LAK on r2SCAN geometries predicts that an O atom (bonded to 1 In, 1 Ga and 1 Zn; 3.64 Å from the defect) at interstitial H (charge +1; as a hydroxyl; nearest metals Ga at 2.4 Å, In at 2.6 Å, In at 2.8 Å, Zn at 2.9 Å and Ga at 3.1 Å) in amorphous InGaZnO4 (cooled at 270 K/ps) (remark: such values missed their lab check; a learned potential made the glass) has a ¹⁷O QCC (C_Q) of 4.90 MHz.